| Compound | System | Functional | Remark | Result |
|---|---|---|---|---|
| Si(100)-(2×1):Cl with one Cl on each dimer atom | etch step (*Si)GeCl3 → *SiCl + GeCl2(g) (GeCl2 leaving; once the site has reacted with 2 Cl2; Ge in place of the reacting Si atom), 1.18 nm² cell | transition-state theory on r2SCAN+rVV10 | this method missed its lab check on barriers; includes the strain of a crowded layer | log10 of the rate constant (s⁻¹) from an intermediate at 25 °C 8.3; log10 of the rate constant (s⁻¹) from an intermediate at 250 °C 10.2; log10 of the rate constant (s⁻¹) from an intermediate at 600 °C 11.2 |
| α-cristobalite SiO2(101) with 4.9 single silanols per nm² | reaction O-H* + InMe3 → O-InMe2* + CH4 (first ligand exchange), 1.63 nm² cell | transition-state theory on ωB97M-V//r2SCAN+rVV10 | r2SCAN+rVV10 missed its lab check on barriers | log10 of the rate constant in s⁻¹ from the adsorbed state at 300 °C 6.5; log10 of the rate constant in s⁻¹ from the adsorbed state at 400 °C 7.3 |